Computed values

anatase titanium dioxide [No. 141], point defect v_Ti, charge -3, spin 1/2, about C2v symmetry, nucleus: Ti with 6 O at 1.80 to 2.16 Å, 1.98 Å from the atom with the most spin, mean of 2 alike; HSE06 (remark: this charge is never the stable one); ⁴⁷Ti isotropic hyperfine coupling constant 4.52 MHz; ⁴⁷Ti anisotropic hyperfine coupling b (A∥ = a + 2b) -0.17 MHz; nuclear quadrupole coupling constant CQ of ⁴⁷Ti -15.6 MHz; electric field gradient asymmetry parameter 0.71; net spin within the atom's Voronoi cell -0.027 electrons; spin-up minus spin-down s occupation in the atom's PAW sphere -0.002 electrons